Simulation summary

Compound  Case  Method  Remark  Unfolded-band spectral weight at kF [%]  Fraction of the band's weight on thallium at the Fermi surface [%]  Percentage contribution of the replaced atom to the undoped band at the Fermi level [%]
Si3Ge in the P-4m2 structure with 2.08% substitution of Si by Tl (7.5×10²⁰ cm⁻³)  ordered alloy, neutral dopant supercell, mm2 site bonded to 2 Si and 2 Ge, cell not relaxed after doping (undoped r2SCAN lattice), no spin-orbit  r²SCAN  not checked against measurements; another form is close in energy, and other methods may prefer it  65  9.5  1.4